Computed values

compound; symmetry; theory; DOS effective mass md* of the conduction band [m_e]; effective density of states in the conduction band at room temperature [cm⁻³]; energy difference between the first and second conduction bands [eV]; hole effective mass mh* [m_e]; mdh* [m_e]; 300 K effective density of valence-band states NV [cm⁻³]
monoclinic RbLiPbBr4; P21/m, #11; r2SCAN+rVV10; 4.4; 2.3e+20; 0.00; 2.1; 3.4; 1.6e+20
cubic Ba2TmNbO6; Fm-3m, #225; r2SCAN; 4.9; 2.7e+20; 0.00; 2.2; 7.1; 4.8e+20